formula & space group & method & remark & result \\
\hline
Ag7Pb3 & C2/m & rev-vdW-DF2 & - & density of states N(E) averaged over approximately E_F ± 0.2 eV 0.316 states/eV per atom \\
Ga6NP3As2 & Pm & GFN1-xTB (tight binding) & - & frequency of the lowest Γ-point optical mode (negative values denote imaginary frequencies) 52.06 cm-1 \\
orthorhombic Cu₂BiScSe₄ & Amm2 & mBEEF & doubtful: it includes the strain energy of another functional's geometry & heat of formation -0.58 eV atom⁻¹ \\
Hf6PdSn & P3 & PET-OMAD-S (machine-learned potential) & without LO-TO splitting & maximum zone-center phonon frequency (no LO-TO splitting) 190 cm-1 \\